When a neutral vacancy on the oxygen sublattice (5-fold site) in Sr₂HfPtO₆ [C2/m, no. 12] (30 atoms per supercell) is calculated with HSE06, the largest displacement of a host atom is 0.327 Å.
When a neutral vacancy on the antimony sublattice (next to 4 Ga) in InGa₅As₃Sb₃ [Pm, no. 6] (relative to the pure elements, supercell of 24 atoms) is calculated with HSE06 (remark: doubtful: it includes the strain energy of another functional's geometry), the ΔEf is 3.0 eV.
When La₂Pt₂SiGe₃ [Amm2, no. 38] is calculated with PET-OMat-S (machine-learned potential), the K0 is 97 GPa.
When a (111) film of Ni6Zn2N (about 12 Å thick (on the ordered crystal's own axes), with Co for the outermost Ni) is calculated with PBEsol, the calculated energy gap is 0.0 eV.
When CoNi₂Al₂ [R3̄m, no. 166] is calculated with r²SCAN, the formation energy is -0.2 eV per atom.
When a substitutional bismuth impurity at the titanium site in Ti₃AuH₃ [Pm3̄n, no. 223] (1-in-12 replacement) is calculated with HSE06, the average DOS within approximately ±0.4 eV of the Fermi level is 0.384 states/eV per atom.
When BeHgS₂ [I4̄2d, no. 122] is calculated with MACE-MPA-0+D3(BJ) (machine-learned potential), the isotropic shear modulus μ (Hill approximation) is 31.46 GPa, the Hill Young's modulus EH is 83.36 GPa, the c11 is 110.4 GPa, the c12 is 68.73 GPa, the c13 is 67.56 GPa and the c33 is 91.15 GPa.
When the (001) surface of CaLaCuTe3 [P21/m] (9.6 Å film) is calculated with r²SCAN, the CBM depth below vacuum is 3.6 eV.
We ran PBEsol on neutral antisite selenium on the sulfur sublattice in Y₂SSeH₂ [P3̄m1, no. 164] (relative to the pure elements, supercell of 54 atoms) and found that its ΔEf is 0.5 eV.
When As substituting for Bi in RbNa2Bi [Pmmn] (25% As) is calculated with CAM-B3LYP, the calculated widest band gap in the vicinity of the Fermi level is 2.461 eV and the calculated gap between the highest occupied and lowest unoccupied levels is 2.461 eV.
We ran LDA on SiTe [R3̄m, no. 166] (remark: doubtful) and found that its average DOS within approximately ±0.4 eV of the Fermi level is 0.234 states/eV per atom.
We ran PBEsol on In₄Al₇GeP₁₂ [P1, no. 1] (far configuration) (remark: doubtful: the reference from which the result counts may be unsound) and found that its pair interaction energy E_int (negative values indicate attraction) is -0.154 eV.
When a substitutional scandium impurity at the tin site in ilmenite-type CaSnO₃ (1-in-8 replacement) is calculated with TASK, the net spin magnetisation per cell is 1 μ_B and the max. atomic spin moment ms is 0.140 μ_B.
We ran LDA on a substitutional yttrium impurity at the scandium site in a sheet of ScI₃ (1-in-8 replacement) and found that its E_vac − E_VBM is 6.5 eV.
We ran MGGAC on an isolated sheet of SnZrBr₆ [C2/m, no. 12] (2-layer-thick film) (remark: doubtful) and found that its me* is 0.80 mₑ.
When neutral antisite lutetium on the aluminum sublattice in LuAlSi [Cmcm, no. 63] (relative to the pure elements, supercell of 36 atoms) is calculated with PBEsol, the ΔEf is 0.8 eV.
When Ti substituting for Hf (3-fold site) in Hf4SeS [P-6m2] (1 in 16) is calculated with r²SCAN, the energy of substitution is 0.3 eV.
When Hf2CoSb [P21/m] is calculated with r²SCAN, the average DOS within approximately ±0.4 eV of the Fermi level is 0.587 states/eV per atom.
When Cs2MgZnAg2S4 [C222] is calculated with MACE-MPA-0+D3(BJ) (machine-learned potential), the transverse sound velocity vt of the polycrystalline aggregate is 1.596 km/s and the Debye temperature from elastic constants is 177.8 K.
We ran MACE-MPA-0 (machine-learned potential) on Ta₂Nb₅ [R3̄m, no. 166] and found that its isotropic shear modulus μ (Hill approximation) is 24.83 GPa, its Hill Young's modulus EH is 71.08 GPa, its c11 is 203.3 GPa, its c12 is 158.5 GPa, its c13 is 157.9 GPa and its c33 is 193.1 GPa.
We ran PBEsol+SOC on Mg₄LaCePtCu [Amm2, no. 38] and found that its average DOS within approximately ±0.4 eV of the Fermi level is 1.449 states/eV per atom, its max. atomic spin moment ms is 0.569 μ_B, its maximum on-site orbital magnetic moment (absolute value) is 0.689 μ_B and its Mg₄La₂PtCu–Mg₄Ce₂PtCu mixing energy (Amm2 endmembers as reference) is -4.478 meV/atom.
We ran r²SCAN on a film with its surfaces parallel to the (010) planes of Y₃Au₂Zn₃ (around 10 Å in thickness, indices relative to the ordered structure's axes, outermost Y exchanged for Gd) and found that its workfunction is 3.1 eV.
When a (110)-oriented surface of FeCo₄Ga₅ [P4/mmm, no. 123] (slab thickness = 8.0 Å) is calculated with r²SCAN, the total magnetic moment per atom is 0.4 Bohr magnetons per atom.
We ran GAM on Ru₆Cu₂IrCo₆ [Cm, no. 8] (remark: not the ground state) and found that its total magnetic moment per atom is 0.9 Bohr magnetons per atom.